YAgAl (space group P31m, No. 157), neutral Vac_Y, 54-atom host supercell; r²SCAN; average displacement of first-nearest-neighbor atoms away from the defect site: -0.050 angstrom; maximum host-atom displacement: 0.321 angstrom
Ba2Ag2AsSb (space group P-6m2, No. 187), neutral Vac_Ba, 24-atom host supercell; r²SCAN; average displacement of first-nearest-neighbor atoms away from the defect site: -0.033 angstrom; maximum host-atom displacement: 0.173 angstrom